DFT results

r²SCAN on r²SCAN+rVV10 geometries run on hydroxylated monoclinic HfO2(-111), with 2.3 terminal OH and 2.3 bridging OH per nm², Cl atom (bonded to Al, and to Hf of the surface; accepting an H bond from O) of intact adsorbed AlMeCl2, coverage 0.76 per nm² (remark: a bond of the surface opens) finished: ground-state Bader charge of Cl = -0.77 e, Q_Bader of Cl (final state, incl. core-hole charge) = -0.02 e, adsorbate Bader electron gain in the core-hole state (overstates charge transfer) = 0.20
r²SCAN on r²SCAN+rVV10 geometries run on pristine GaAs (110) facet, Cl atom (in Cl3Si; bonded to Si; one of 6 alike) of the adsorbed product of the step Si2Cl6 → SiCl3* + SiCl3* (SiCl3 = trichlorosilyl), coverage 0.74 × 10¹⁴ cm⁻² (remark: the product may have lower forms) finished: ground-state Bader charge of Cl = -0.74 e, Q_Bader of Cl (final state, incl. core-hole charge) = -0.04 e, adsorbate Bader electron gain in the core-hole state (overstates charge transfer) = 0.26, max–min spread in initial-state Cl 2p3/2 chemical shifts among like atoms = 0.99 eV
r²SCAN on r²SCAN+rVV10 geometries run on bare Cu(111), Cl atom (bonded to W, and to 2 Cu of the surface; one of 2 alike) of intact adsorbed WCl5, coverage 1.14 per nm² (remark: may be in another magnetic state) finished: ground-state Bader charge of Cl = -0.55 e, Q_Bader of Cl (final state, incl. core-hole charge) = -0.03 e, adsorbate Bader electron gain in the core-hole state (overstates charge transfer) = 0.76
DFT-r2SCAN run on WN (Pm-3m), interstitial Cl, most stable site, Cl takes a site of N and pushes that atom out, Cl next to 4 W and 8 N, host N displaced off the lattice sites finished: Bader charge on Cl = -0.79 e, Cl Bader volume = 15.0 Å^3
r²SCAN on r²SCAN+rVV10 geometries run on Ir(111)-(2×2)-O (θ = 1/4, fcc sites), Cl atom (in Cl4Mo; bonded to Mo, and to Ir of the surface; Cl-Mo 2.81 Å, Cl-surface Ir 2.40 Å) of reacted MoCl5 (split into Cl4Mo (on Ir and O) and Cl (on Ir)), coverage 0.98 × 10¹⁴ cm⁻² (remark: other products may be lower) finished: ground-state Bader charge of Cl = -0.42 e, Q_Bader of Cl (final state, incl. core-hole charge) = 0.03 e, adsorbate Bader electron gain in the core-hole state (overstates charge transfer) = 0.71
r²SCAN on r²SCAN+rVV10 geometries run on clean p(2×2)-reconstructed Si0.5Ge0.5(100) surface with asymmetric dimers, Cl atom (bonded to Si of the surface) of reacted Si2Cl6 (split into Cl5Si2 (on Ge) and Cl (on Si)), coverage 0.82 × 10¹⁴ cm⁻² (remark: one random arrangement of the alloy; other products may be lower) finished: ground-state Bader charge of Cl = -0.76 e, Q_Bader of Cl (final state, incl. core-hole charge) = -0.04 e, adsorbate Bader electron gain in the core-hole state (overstates charge transfer) = 0.17
r²SCAN on r²SCAN+rVV10 geometries run on bare β-Ga2O3 (010) surface, Cl atom (in AlCl2; bonded to Al) of reacted AlCl3 (split into AlCl2 (on Ga and O) and Cl (on Ga)), coverage 0.73 × 10¹⁴ cm⁻² (remark: the surface is metastable, as it has a lower form; other products may be lower) finished: ground-state Bader charge of Cl = -0.78 e, Q_Bader of Cl (final state, incl. core-hole charge) = 0.05 e, adsorbate Bader electron gain in the core-hole state (overstates charge transfer) = 0.14
r²SCAN on r²SCAN+rVV10 geometries run on pristine GaN (10-10) facet, Cl atom (in Cl3Si; bonded to Si; one of 2 alike) of reacted SiCl4 (split into Cl3Si (on Ga and N) and Cl (on Ga)), coverage 1.01 × 10¹⁴ cm⁻² (remark: other products may be lower) finished: ground-state Bader charge of Cl = -0.73 e, Q_Bader of Cl (final state, incl. core-hole charge) = 0.02 e, adsorbate Bader electron gain in the core-hole state (overstates charge transfer) = 0.19
DFT-r2SCAN run on orthorhombic Hf0.5Zr0.5O2 between TiN(111) electrodes, added Cl atom (bonded to 3 Ti at 2.46 to 2.60 Å and 2 Zr at 2.49 to 2.53 Å; 1.6 Å into the orthorhombic Hf0.5Zr0.5O2 from the electrode's outer plane that the polarization points towards) at Cl on O's site (1.6 Å into the orthorhombic Hf0.5Zr0.5O2 from the electrode's outer plane that the polarization points towards) in a stack (remark: one small model of the interface; includes a wider rearrangement of the stack; atoms move off their sites; the stack's own moments are left out) finished: ground-state Bader charge of Cl = -0.94 e, change in the atom's electron count on creating its core hole, for bands within about 1 eV of the Fermi level = 0.05
DFT-r2SCAN run on gold (Au) (No. 225), Cl interstitial, most favorable position, Cl 4-fold coordinated by Au finished: Bader charge on Cl = -0.34 e, Cl Bader volume = 15.3 Å^3
r²SCAN on r²SCAN+rVV10 geometries run on distorted form of the adsorbate-free c-TaN(100) surface, Cl atom (bonded to 2 Ta of the surface) of reacted SiCl2 (split into ClSi (on N and Ta) and Cl (on Ta)), coverage 0.65 × 10¹⁴ cm⁻² (remark: the thin slab distorts; the surface is metastable, as it has a lower form; includes a rearrangement of the slab; other products may be lower) finished: ground-state Bader charge of Cl = -0.69 e, Q_Bader of Cl (final state, incl. core-hole charge) = -0.04 e, adsorbate Bader electron gain in the core-hole state (overstates charge transfer) = 0.40
r²SCAN on r²SCAN+rVV10 geometries run on hydroxylated w-ZnO(0001) with a bridging OH coverage of 5.6 nm⁻², Cl atom (bonded to Al) of intact adsorbed AlCl3, coverage 0.92 × 10¹⁴ cm⁻² (remark: the slab has an unscreened polarization field; partly dissociated, with a bond stretched by over 18%; at best metastable, as a reacted form is lower; a bond of the surface opens) finished: ground-state Bader charge of Cl = -0.82 e, Q_Bader of Cl (final state, incl. core-hole charge) = 0.02 e, adsorbate Bader electron gain in the core-hole state (overstates charge transfer) = 0.17
r²SCAN on r²SCAN+rVV10 geometries run on chlorinated rutile TiO2(110), with 2.6 terminal Cl and 2.6 bridging Cl per nm², surface Cl atom (bonded to Cl and Ti; 0.2 Å above the adsorbate-free surface's top heavy atom) beside reacted F2 (split into 2 × F (on Ti)), coverage 0.87 × 10¹⁴ cm⁻² (remark: other products may be lower; less sure, as electrons probably drifted into a level that the hole pulls down) finished: Q_Bader of Cl (final state, incl. core-hole charge) = 0.26 e
r²SCAN on r²SCAN+rVV10 geometries run on pristine (001) facet of C54-type TiSi2, Cl atom (bonded to Ti of the surface; one of 3 alike) of reacted GaCl3 (split into Ga (on Si) and 3 × Cl (on Ti)), coverage 0.64 × 10¹⁴ cm⁻² (remark: the thin slab distorts; the surface is metastable, as it has a lower form; other products may be lower) finished: ground-state Bader charge of Cl = -0.67 e, Q_Bader of Cl (final state, incl. core-hole charge) = -0.04 e, adsorbate Bader electron gain in the core-hole state (overstates charge transfer) = 0.48, max–min spread in initial-state Cl 2p3/2 chemical shifts among like atoms = 0.08 eV
r²SCAN on r²SCAN+rVV10 geometries run on (2×1)-reconstructed Si(100) surface with each dimer atom capped by one F, Cl atom (bonded to Al; Cl-Al 2.12 Å; one of 2 alike) of intact adsorbed AlCl3, coverage 0.85 × 10¹⁴ cm⁻² (remark: at best metastable, as a reacted form is lower) finished: ground-state Bader charge of Cl = -0.78 e, Q_Bader of Cl (final state, incl. core-hole charge) = 0.00 e, adsorbate Bader electron gain in the core-hole state (overstates charge transfer) = 0.13
r²SCAN on r²SCAN+rVV10 geometries run on clean Ta(110) surface, Cl atom (bonded to 3 Ta of the surface) of the adsorbed product of the step TaCl5 → TaCl4* + Cl*, coverage 0.81 × 10¹⁴ cm⁻² (remark: the product may have lower forms) finished: ground-state Bader charge of Cl = -0.72 e, Q_Bader of Cl (final state, incl. core-hole charge) = -0.17 e, adsorbate Bader electron gain in the core-hole state (overstates charge transfer) = 0.50